First-principles data

CaRu₂Si (Pnma) by r2SCAN → magnetic moment per atom 0.0 Bohr magnetons per atom
CuFeRu₂O₆ (C2/m) by r2SCAN+U (remark: the magnetic order is undecided) → magnetic moment per atom 0.2 Bohr magnetons per atom
Zr₂SiO₆ (C2/c) by r2SCAN → magnetic moment per atom 0.0 Bohr magnetons per atom
La₃AlC (Pm3̄m) by SCAN → magnetic moment per atom 0.0 Bohr magnetons per atom
AgGaSn₇ (P4̄3m) by r2SCAN+rVV10 → magnetic moment per atom 0.0 Bohr magnetons per atom
NaBiO₂ (R3̄m) by r2SCAN+rVV10 → magnetic moment per atom 0.0 Bohr magnetons per atom
Na₂LiTi₃H₃F₁₈ (P1) by r2SCAN → magnetic moment per atom 0.0 Bohr magnetons per atom
HgInSe (R3̄m) by r2SCAN+rVV10 → magnetic moment per atom 0.0 Bohr magnetons per atom
HfCo₃ (R3̄m) by r2SCAN → magnetic moment per atom 0.9 Bohr magnetons per atom; vs experiment: HfCo3 (C15, Fd-3m): saturation moment per atom = 0.09 μB
Mn₃ZrS₅ (C2/m) by r2SCAN+rVV10 → magnetic moment per atom 0.0 Bohr magnetons per atom
hexagonal lithium phosphide (P6₃/mmc) by r2SCAN → magnetic moment per atom 0.0 Bohr magnetons per atom
Fr₅InTe₄ (I222) by r2SCAN+rVV10 → magnetic moment per atom 0.0 Bohr magnetons per atom
Ni₂Cr₂Se₅ (C2/m) by r2SCAN+rVV10 (remark: the magnetic order is undecided) → magnetic moment per atom 0.7 Bohr magnetons per atom
Nb₂Mo₂C₃ (C2/m) by r2SCAN → magnetic moment per atom 0.0 Bohr magnetons per atom
MnFeAl₁₀ (P312) by r2SCAN → magnetic moment per atom 0.0 Bohr magnetons per atom
Zn₃CoTaN₄ (P1) by r2SCAN → magnetic moment per atom 0.2 Bohr magnetons per atom
SrGa₂GeN₄ (I4̄2m) by r2SCAN → magnetic moment per atom 0.0 Bohr magnetons per atom
Mn5GaN2 (Cmcm) by r2SCAN → magnetic moment per atom 0.8 Bohr magnetons per atom
chalcopyrite AgAlS2 (I-42d) by r2SCANh → magnetic moment per atom 0.0 Bohr magnetons per atom
Ga₂SiO₃ (P3̄1m) by r2SCAN → magnetic moment per atom 0.0 Bohr magnetons per atom
ZnNi2GeO5 (C2/m) by r2SCAN+U → magnetic moment per atom 0.0 Bohr magnetons per atom
AgGeSiTe₄ (C2/m) by r2SCAN+rVV10 → magnetic moment per atom 0.0 Bohr magnetons per atom
Ge2V3S6 (R-3) by r2SCAN → magnetic moment per atom 0.0 Bohr magnetons per atom
KCeCl3 (Pnma) by r2SCAN+U (remark: the magnetic order is undecided) → magnetic moment per atom 0.4 Bohr magnetons per atom